{"formula": "Cu (fcc) sigma-7 (321)[-111] symmetric tilt grain boundary with C solute", "case": "most stable site, solute coverage of 1 atom per 0.96 nm²", "xc": "DFT-r2SCAN", "smallest C-Cu spacing around the C solute [Å]": 1.98, "atoms-in-molecules (AIM) charge of the C solute atom [e]": -1.00, "Voronoi cell volume of the C solute [Å³]": 7.9}